Computed values

formula  symmetry  case  theory  remark  result
polar o-ZrO$_2$ with 9.38% of the cations replaced by Mn and 4.69% of the O sites left vacant as compensation  -  stress-free, one quasi-random Zr29Mn3O61 cell, uniform polarization reversal through the tetragonal structure  DFT-r2SCAN  the same calculation in r2SCAN+rVV10 missed its lab check; a more distorted form of the stress-free polar phase is lower; probably an upper bound; an electronic state is unsure; the tetragonal structure is no minimum here, so the path may pass by others; real films switch at far lower fields  homogeneous-switching coercive field from the path's steepest slope, forward 5.1 MV/cm; intrinsic coercive field from max. dE/dP along the path, backward switching 3.4 MV/cm
In-Ga-Zn oxide (amorphous, 3:1:1 metal atomic ratio)  -  Zn atom (bonded to 4 O; 2.68 Å from the defect) at interstitial H (charge +1; as a hydroxyl; nearest metals In at 2.6 Å, Zn at 2.7 Å, In at 2.7 Å, Ga at 2.7 Å and In at 2.8 Å)  HSE06 on r2SCAN geometries  such values missed their lab check; a learned potential made the glass  ⁶⁷Zn quadrupole coupling C_Q (eQV_zz/h) -15.0 MHz
polar o-phase (Pca21) HfO$_2$ (001) film with 6 layers of metal ions and vacuum on both sides  -  polar axis c, 1×2 cell, with 2 × (OH⁻ added on the positive face and H⁺ added on the negative face), doped with 2 Sc for Hf and 1 O vacancy per 52 Å² cell, dopants in the outermost cation layer at the polarization's positive face  r2SCAN on r2SCAN+rVV10 geometries  the same calculation in r2SCAN+rVV10 missed its lab check  segregation energy from the film's middle (negative if favorable) -0.011 eV per Sc
SiC  P6$_3$mc  Si PKA, 4H polytype, on one of the polytype's inequivalent sites, bonded to 4 C, 192-atom cell at 0 K, kicked along [-0.2 -0.8 1 0.35], 54° from pointing at a bonded neighbour, on a line that passes 0.7 Å from the Si atom 4.3 Å ahead  r2SCAN molecular dynamics  not checked against measurements; from the kinematics of one head-on collision with a free atom  kinematic threshold energy E$_{th}$ of incident Xe ions for any lasting lattice damage 111 eV; minimum incident electron energy to transfer the threshold displacement energy (any surviving defect) 540 keV